First-principles data

interstitial O near the interface of amorphous ZrO2 on amorphous SiO2, 0.4 Å into the amorphous ZrO2 from interface 1, bonded to 1 O + 1 Zr at charge +2, bonded to 1 Si + 1 Zr at charge -2 | TASK (remark: one site in one model; the glass itself may hold the carrier; includes a wider rearrangement of the stack; not converged with the cell's size; the same calculation in HSE06 missed its lab check) | trap energy E_T − E_V for the +1/0 transition, with respect to the a-ZrO2 valence band: 0.90 eV | trap energy E_T − E_V for the 0/-2 transition, with respect to the a-ZrO2 valence band: 0.67 eV
oxygen vacancy near the a-ZrO2/a-Al2O3 interface, 2.0 Å from interface 1 in a-ZrO2, coordinated by 3 Zr | HSE06 (remark: one site in one model; the glass itself may hold the carrier; not converged with the cell's size; this method missed its lab check) | trap energy E_T − E_V for the 0/-1 transition, with respect to the a-ZrO2 valence band: 4.59 eV | (0/-1) charge transition level below the CBM of amorphous ZrO2: 0.48 eV | trap energy E_T − E_V for the 0/-1 transition, with respect to the a-Al2O3 valence band: 4.63 eV | (0/-1) charge transition level below the CBM of amorphous Al2O3: 0.81 eV